{"formula": "a-Ru60Al15O25", "case": "from a melt-quench simulation", "xc": "PBEsol", "remark": "its elements have begun to separate, so it may depend on the cell's size; a learned potential made the glass", "d_min(Al–Al) [Å]": 2.58, "shortest d(Al–O) [Å]": 1.72, "shortest d(Al–Ru) [Å]": 2.45, "d_min(O–O) [Å]": 2.38, "shortest d(O–Ru) [Å]": 1.93, "d_min(Ru–Ru) [Å]": 2.32}